First-principles data

| Crystal | Theory | Remark | Adsorption energy at the step's foot, from the free atom (negative if bound) [eV] |
|---|---|---|---|
| Ni/Cu(100), single adatom at a close-packed step | RPBE | the same calculation in r2SCAN+rVV10 missed its lab check on metal adatoms | -3.349 |
| one adsorbed palladium atom at a step with a triangular microfacet (B type) on the (0001) surface of titanium | RPBE | the same calculation in r2SCAN+rVV10 missed its lab check on metal adatoms | -4.467 |
| Al/Ni(100), single adatom at a close-packed step | RPBE | the same calculation in r2SCAN+rVV10 missed its lab check on metal adatoms | -4.373 |
| a single Ag adatom at a B step (with a triangular microfacet) of Pt(111) | RPBE | the same calculation in r2SCAN+rVV10 missed its lab check on metal adatoms; the program warned about an electronic state | -2.332 |
| Ir monomer at an A step (square microfacet) on Ag(111) | r2SCAN+rVV10 | this method missed its lab check on metal adatoms; the adatom is metastable, as it's lower once it enters or rearranges the surface | -4.513 |
| one adsorbed chromium atom at a step with a triangular microfacet (B type) on the (111) surface of aluminum | DFT (PBEsol) | the same calculation in r2SCAN+rVV10 missed its lab check on metal adatoms; the adatom is metastable, as it's lower once it enters or rearranges the surface | -3.202 |